DFT results

optB88-vdW gives CoIr [#166] (+2.4% uniaxial strain along [0001], other dimensions held) a net spin moment of 0.00 μ_B/atom.
SCAN gives CsCl-type HgMn a net spin moment of 0.00 μ_B/atom.
DFT-PBEsol predicts that PtCo<sub>3</sub>Fe<sub>4</sub> [#123] has a net spin moment of 2.06 μ_B/atom.
DFT-PBEsol predicts that CuK<sub>2</sub>F<sub>4</sub> [#139] (remark: not the ground state) has a net spin moment of 0.00 μ_B/atom.
rev-vdW-DF2 predicts that Mn<sub>2</sub>PI [#156] (remark: not the ground state) has a net spin moment of 2.21 μ_B/atom.
DFT-HSE06 predicts that KLaCrO3 [Imm2] (remark: not the ground state) has a net spin moment of 0.67 μ_B/atom.
DFT-PBEsol gives CoAgCu [P3m1] a net spin moment of 0.00 μ_B/atom.
DFT-r2SCAN predicts that ZrRuPb<sub>2</sub>O<sub>6</sub> [#87] has a net spin moment of 0.20 μ_B/atom.
DFT-PBEsol predicts that Fe2PtPd [Cmmm] has a net spin moment of 1.62 μ_B/atom.
DFT-PBEsol gives Sc2BiFeO6 [R3] (+1.5% biaxial strain in the (11-20) plane) a net spin moment of 0.50 μ_B/atom.
DFT-PBEsol gives Ni<sub>3</sub>Fe<sub>2</sub>Mn [#12] (-1.5% biaxial strain in the (100) plane) a net spin moment of 1.47 μ_B/atom.
PBE+U gives ZrMn<sub>5</sub>La<sub>3</sub>O<sub>14</sub> [#150] a net spin moment of 0.87 μ_B/atom.
DFT-PBEsol gives CuCrTiS4 [Imma] (+1% biaxial strain in the (100) plane, other dimensions held) a net spin moment of 0.42 μ_B/atom.
DFT-PBEsol predicts that an atomically thin sheet of VSeTe (+1.5% uniaxial strain in its plane, at right angles to a shortest lattice vector) has a net spin moment of 0.30 μ_B/atom.
DFT-PBEsol predicts that MnRuSe<sub>4</sub> [#65] has a net spin moment of 0.47 μ_B/atom.
DFT-r2SCAN gives MnCo<sub>3</sub>SiO<sub>7</sub> [#173] a net spin moment of 0.00 μ_B/atom.
DFT-PBE gives Cu<sub>3</sub>NaF<sub>7</sub> [#15] (-1.5% biaxial strain in the (010) plane) (remark: doubtful) a net spin moment of 0.09 μ_B/atom.
vdW-DF-cx gives NiPS<sub>3</sub> [#12] (+1% biaxial strain in the (001) plane) a net spin moment of 0.00 μ_B/atom.
DFT-PBE predicts that Mn<sub>3</sub>SSe<sub>2</sub> [#12] has a net spin moment of 0.00 μ_B/atom.
DFT (LDA) predicts that Co<sub>6</sub>AlTa [#187] has a net spin moment of 0.66 μ_B/atom.
rSCAN gives V<sub>2</sub>ScAgO<sub>6</sub> [#123] (remark: doubtful) a net spin moment of 0.20 μ_B/atom.
DFT-PBEsol gives HfRu<sub>2</sub>SrO<sub>6</sub> [#155] (on the lattice of SrAl2HfO6) a net spin moment of 0.11 μ_B/atom.
DFT-PBEsol gives Cs2TlNiF6 [Fm-3m] a net spin moment of 0.10 μ_B/atom.
DFT-PBE predicts that Ni5SiAs3 [C2/c] has a net spin moment of 0.00 μ_B/atom.